DFT results

| Compound | Symmetry | System | Theory | Remark | Result | lab value |
|---|---|---|---|---|---|---|
| In3Sn | I4/mmm | - | PET-OMat-S (machine-learned potential) | - | atomic volume 28 Å³/atom | - |
| Ni2O4Zn | Fd-3m | NSP calculation | PBEsol | doubtful | density of electronic states g(E) within roughly 0.4 eV on either side of the Fermi level 0.819 states/eV per atom | - |
| Sb6TeSe5 | P3m1 | - | PBE+D3(BJ) | - | atomic volume 27 Å³/atom | - |
| PdPtSi2 | Pmmm | at the lattice parameters of PtPdNi2 | LDA | - | density of electronic states g(E) within roughly 0.2 eV on either side of the Fermi level 0.559 states/eV per atom; mean Fermi speed 4.872 10⁵ m/s | - |
| ordered ZnSe0.5Te0.25S0.25 | Pmm2 | - | r²SCAN | - | energy relative to the I-42m ordering 4.306 meV/atom | - |
| HfO9Sr3TiZr | Amm2 | - | LDA | - | CBM effective mass 0.64 m_e | - |
| NaH | Fm-3m | -0.5% biaxial strain in the (001) plane | PBE | - | calculated energy gap 3.8 eV | - |
| Ag2Lu | I4/mmm | - | PBE | - | mass per unit volume 10.45 g/cm3; ⟨dNN⟩ 3.009 Å; lattice constant a 3.680 Å; cell length c 9.174 Å; average Lu-site bond length (10 nearest neighbors) 3.030 Å | a = 3.628, c = 9.113 Å (MoSi2 type) |
| ZnHgSeTe | R3m | - | SevenNet-0 (machine-learned potential) | - | lowest ω_opt(Γ) (< 0 if imaginary) 19.77 cm-1 | - |
| NiRu | R-3m | (0001) plane strained biaxially by +1.6%, remaining dimensions unchanged | LDA | - | density of electronic states g(E) within roughly 0.2 eV on either side of the Fermi level 1.315 states/eV per atom; mean Fermi speed 3.784 10⁵ m/s; E_strain 12.98 meV/atom | - |
| ordered Sc0.5Al0.5N | P3m1 | - | GW (G0W0 from PBE) | - | calculated energy gap 3.9 eV | - |
| rhombohedral Sb | R-3m | (0001) biaxial strain, ε = -2.4% | PBE | - | mean Fermi speed 6.898 10⁵ m/s | - |
| CGe2Si2Sn | P3m1 | - | PBEsol | - | ΔHf 0.5 eV atom⁻¹ | - |
| CsCl-type AlRh | - | - | PBE | - | single-crystal elastic constant C44 109.7 GPa; νH 0.294; speed of sound (longitudinal, polycrystalline) 6.324 km/s; polycrystalline transverse sound velocity 3.415 km/s; θD from elastic constants 475.7 K | - |
| Ge5Si | Imm2 | uniaxial strain ε = -1% along [100] | GFN1-xTB (tight binding) | - | E_strain 0.759 meV/atom; applied uniaxial stress (σ > 0 for tension) -1.012 GPa | - |
| C2GeSn2 | R3m | - | r²SCAN+rVV10 | - | density of electronic states g(E) within roughly 0.2 eV on either side of the Fermi level 0.274 states/eV per atom | - |